Task: estimate the DFT-LDA result for the (100) face of ScPd2In7 (space group #139) (9.0 Å film) (remark: doubtful).
Answer: density of electronic states g(E) within roughly 0.2 eV on either side of the Fermi level 0.632 states/eV per atom

Task: estimate the DFT (r2SCAN) result for substitutional C on the B site in Mn2Co21B6 (space group #225) (1 in 6).
Answer: substitution energy 1.03 eV